First-principles data

DFT-r2SCAN gives a (114)-oriented tetragonal InAu₆Pd surface (space group I4/mmm, tetragonal) a work function of 4.99 eV.

DFT-r2SCAN gives a (112̄0)-oriented hexagonal TiLaGe₃ surface (space group P6₃/mmc, hexagonal) a work function of 4.19 eV.